First-principles data

At the rev-vdW-DF2 level, subsurface interstitial F under the Co/Si-terminated CoSi(100) surface (the most weakly bound atom of an adsorbed layer of 5.1 F atoms/nm² (4 per cell), with the others left on the surface, most stable site 2.15 to 4.3 Å deep) (remark: metastable, as a structure with a displaced host atom lies lower) shows a greatest distance moved by a host atom under the combined influence of the cell's F atoms of 0.92 Å and a total strain energy of the substrate in the simulation cell, arising from all its F atoms of 2.53 eV.
According to r²SCAN+rVV10 on rev-vdW-DF2 geometries, an ordered monolayer of the amine C8H19N (R-NH2 → RNH2*, R = octyl) on bare Ir(111) (3.93 molecules per nm², 1 per cell) (remark: this kind of calculation missed its lab check; such changes were mostly too negative) has a coating-induced work function change of -3.14 eV.
At the r2SCAN level, the Ge(Mo) defect in molybdenum phosphide (P-6m2, no. 187) (element-rich limits at μi = μi(pure element) or where a vacancy formation energy reaches zero, other compounds neglected) (remark: not checked against measurements) shows a Ge impurity formation energy in the Mo-rich limit, referenced to bulk Ge of 4.37 eV and a Ge impurity formation energy in the P-rich limit, referenced to bulk Ge of 2.96 eV.
According to RPBE on r²SCAN geometries, diffusion of interstitial Cr in titanium (P6_3/mmc, no. 194) (remark: the same calculation in r2SCAN missed its lab check; a lower path may be missing) has a highest saddle-point energy relative to the substitutional solute of 1.44 eV.
According to r²SCAN on HSE06 geometries, the Ti(Zr) defect in monoclinic zirconia (P2_1/c, no. 14) (charge -1, spin 1/2, about C1 symmetry, nucleus: O with 3 Zr at 2.13 to 2.25 Å and 1 Ti at 2.20 Å, 2.2 Å from the atom with the most spin) (remark: in a test radical the isotropic part was over 25% off the all-electron value) has an isotropic part of the ¹⁷O hyperfine tensor of 1.06 MHz and a ¹⁷O dipolar hyperfine coupling T (A∥ = a_iso + 2T) of -1.48 MHz.
According to PBEsol on HSE06 geometries, the Al(Ge)–Ga(Ge) center in tetragonal germanium dioxide (charge 0, spin 1, about Cs symmetry, nucleus: Ge with 6 O at 1.83 to 1.95 Å, 1.95 Å from the atom with the most spin) (remark: not a gapped ground state in this method; the isotropic part lacks core polarization) has an isotropic hyperfine coupling A_iso of the ⁷³Ge nucleus of 4.81 MHz and a ⁷³Ge axial hyperfine parameter b (defined by A∥ = a + 2b) of 0.11 MHz.
At the PBEsol level, the band of the O-H stretch of weakly hydrogen-bonded OH bonded to Si (the higher in wavenumber of 2 such; 3 modes per cell) at the reacting site before the step O-HfCl3* + Me2NNH2 → O-HfCl2(NHNMe2)* + HCl (earlier: HfCl4 binds at O-H and loses Cl as HCl) on hydroxylated α-cristobalite SiO2(101) (single silanols, 4.9 OH/nm²) (1.6 nm² surface cell) shows a ⟨d⟩ of the stretching bonds of 0.978 Å.
According to HSE06, the Li(Ga)–Sn(Ga) center in β-gallium oxide (charge-state-specific ground-state geometry) (remark: the supercell may bias an open shell's anisotropy; not checked against measurements) has a strain derivative of the formation energy in charge state 0 under tensile biaxial strain in the (001) plane of -131 meV/% and a strain coefficient of the formation energy for uniaxial stress along [100], tension positive, charge state q = 0 of -35 meV/%.
At the HSE06 on r²SCAN geometries level, a Ga atom (bonded to 4 O; 3.74 Å from the defect) at an O vacancy (charge +2; the missing O was bonded to 2 Ga and 1 Zn; nearest metals Ga at 1.9 Å, Zn at 2.1 Å, Ga at 2.6 Å, Ga at 3.2 Å and Zn at 3.3 Å) in amorphous 1:3:2 indium-gallium-zinc oxide (remark: such values missed their lab check; a learned potential made the glass) shows a gallium-71 quadrupolar coupling C_Q of 18.3 MHz.
According to HSE06 on r²SCAN geometries, an In atom (bonded to 6 O at 2.17 to 2.33 Å) in amorphous In-Zn oxide (In:Zn = 5:1) (defect-free, quenched sample 6) (remark: such values missed their lab check, which had only other elements; a learned potential made the glass) has a ¹¹⁵In NMR quadrupolar coupling parameter C_Q of 192 MHz.
At the HSE06 on r²SCAN geometries level, a Zn atom (bonded to 4 O at 1.91 to 2.09 Å) in amorphous Ga-Zn-O with Ga:Zn = 1:1 (defect-free, melt-quenched sample 3) (remark: such values missed their lab check; a learned potential made the glass; the sign means little, as η is near 1) shows a ⁶⁷Zn quadrupolar coupling constant C_Q of -23.8 MHz.
According to ωB97M-V//ωB97X-D3(BJ), the reactant complex of the gas-phase protolysis Pt(CH3)(cod)Cl + HCl → Pt(cod)Cl2 + CH4 (singlet; cod: 1,5-cyclooctadiene) (remark: not checked against measurements) has a ΔH(298 K) relative to separated reactants of -31.1 kJ mol⁻¹.